Calculated properties

compound, case, functional, remark, result
"Si(001)/SiO₂ interface, model 3", "Si dangling bond (backed by three Si, a centre of the Pb family) with N in place of the Si near the interface, 0.9 Å from interface 1 on the Si side", r2SCAN, one site in one model; not checked against measurements, passivation reaction energy (negative if exothermic) exchanging atoms with N2 molecules and Si (Fermi level at mid-gap of Si) -1.94 eV
C vacancy with N in place of Si beside it near the interface of SiO2 on the polar faces of 4H-SiC, "distance from interface 1 3.8 Å, within 4H-SiC, (0001) Si-face in contact with SiO₂", r2SCAN, one site in one model; the defect moves or rebonds away from this site; includes a wider rearrangement of the stack; not checked against measurements, passivation reaction energy (negative if exothermic) exchanging atoms with N2 molecules and Si (Fermi level at mid-gap of 4H-SiC) -0.53 eV